First-principles data

1. amorphous HfO2 with 6.7 OH per nm², full inhibitor layer of trimethoxy(phenyl)silane (bound by SiPh(OMe)3 + H* → SiC8H11O2* + CH4O), 1.19 nm² cell, 2.5 molecules per nm²: r²SCAN+rVV10 (remark: one patch of a glass that a learned potential made; sensitive to the site) diameter of the widest opening once the most weakly held molecule is removed 4.8 Å, fraction of the surface covered by the molecules' van der Waals spheres 0.97, diameter of the widest opening 0.8 Å, mean height of the molecules' top atoms above the surface 5.6 Å